First-principles data

DFT (r2SCAN) predicts that a suspended 0.61 nm diameter [100]-oriented nanowire of Ru<sub>2</sub>Si (space group Pnma) (periodic Ru<sub>8</sub>Si<sub>4</sub> cell of 12 atoms, current parallel to the wire, at 300 K) (remark: not checked against measurements; magnetic here, unlike the bulk, perhaps spuriously; functionals differ widely on its moments) has a ballistic Landauer conductance at μ − E<sub>F</sub> = -0.2 eV of 2.66 G₀, a ballistic Landauer conductance at μ − E<sub>F</sub> = -0.1 eV of 2.22 G₀, a ballistic Landauer conductance at μ − E<sub>F</sub> = +0.1 eV of 1.23 G₀ and a ballistic Landauer conductance at μ − E<sub>F</sub> = +0.2 eV of 0.378 G₀.
ωB97M-V/SMD//B3LYP-D4 predicts that Ge-Si bond breaking by F⁻(aq) in SiGe modeled as a Ge(SiH<sub>3</sub>)(OH)F-SiH<sub>3</sub> cluster (explicit solvation by 3 further H2O, 1 mol dm⁻³ etchant, by an associative mechanism) (remark: this method missed its lab check; B3LYP-D4 and ωB97M-V disagree, so the saddle may be misplaced; ωB97M-V's barriers for Ge and SiGe are far above those from measured etch rates) has a Δ‡G at 25 °C (greatest increase from the reactants or any preceding local minimum) of 126.8 kJ mol⁻¹, a base-10 logarithm of the per-bond Eyring rate in s⁻¹ at 25 °C and an etchant concentration of 1 mol L⁻¹ of -9.4 and a log10 of the dilute-limit bimolecular TST rate constant per bond in M⁻¹ s⁻¹ at 25 °C of -9.4.
ωB97X-D3(BJ) gives the gas-phase protolysis SiHClF2 + HF → SiHF3 + HCl an interatomic distance R(Si-F) of the newly created bond in the first product of 1.58 Å, a Si-F Mayer BO (bond formed, product 1) of 1.16, a q_Si (Hirshfeld, product 1) of 0.61 e, a length of the newly formed H–Cl bond in the second product of 1.28 Å and a Mayer bond order (MBO) of the newly formed H–Cl bond in the second product of 0.99.
r2SCAN ΔSCF on r2SCAN+rVV10 geometries predicts that a surface Zn atom (bonded to 3 O, and to O of the adsorbate; 1.2 Å below the adsorbate-free surface's top heavy atom) beside the adsorbed product of the step O-SnCl3* + H2O → O-SnCl2(OH)* + HCl (earlier: SnCl4 binds at O-H and loses Cl as HCl) on hydroxylated wurtzite ZnO(0001) with a bridging OH density of 5.6 × 10¹⁴ cm⁻² (adsorbed at a surface density of 0.92 × 10¹⁴ per cm²) (remark: its lab check passed, but had no case like this; the slab has an unscreened polarization field; the slab's own field lowers the top's lines by roughly 0.2 eV against the substrate's; its calibration, in a metal, may not carry over; the product may have lower forms) has a Zn 2p3/2 binding energy (referenced to the vacuum level of the adsorbate-free surface, calibrated to one measured line) of 1024.32 eV.